Compound	Space group	System	Theory	net magnetization [μB per atom]
FeIr3	P4/mmm, No. 123	+1.5% biaxial strain in the (001) plane	vdW-DF-C09	0.00
CoFe2	P-3m1, No. 164	+3% biaxial strain in the (0001) plane, other dimensions held	DFT (LDA)	2.30